DFT results

Calculations on InAlAsP (Pmm2, No. 25) with HSE06@PBE yield a computed E_gap of 1.79 eV. With DFT (PBE), we obtain for a 2D sheet of MnBi2Te4 (bilayer, one layer rotated by 180°, Te directly above Te) a computed E_gap of 0.49 eV. Calculations on a 2D sheet of SnS2 (tin(IV) sulfide) (parallel-stacked bilayer, S on top of Sn) with HSEsol yield a computed E_gap of 2.07 eV. With DFT-LDA, we obtain for a sheet of MoSeTe (two layers, parallel, Se over a hollow) a computed E_gap of 0.66 eV. Calculations on MoWRu4Co2 (P-6m2, No. 187) ((2+2) SL) with DFT (PBE) yield a computed E_gap of 0.00 eV. Calculations on Pb4TeSSe2 (P4mm, No. 99) ((1+1) SL) with revPBE yield a computed E_gap of 0.44 eV. With HSE06@PBE, we obtain for a sheet of PbSe (two layers, turned 180°, Pb over a hollow) a computed E_gap of 0.85 eV. With DFT (PBEsol), we obtain for ordered Hf0.5Ti0.5Si (P21/c, No. 14) ((2+2) SL) a computed E_gap of 0.00 eV. Calculations on a sheet of Bi2Te3 (two layers, parallel, Te over Te) with HSEsol yield a computed E_gap of 1.15 eV. Calculations on Pb2GeSn (P-4m2) with DFT-LDA yield a computed E_gap of 0.00 eV. Calculations on a sheet of Sb2SeTe2 (two layers, turned 180°, Te over Sb) with PBE+D3 yield a computed E_gap of 0.38 eV. Calculations on a 2D sheet of PbBr2 (lead(II) bromide) (two stacked monolayers, same orientation, bromine above deeper-lying bromine) with HSE06@PBE yield a computed E_gap of 3.45 eV.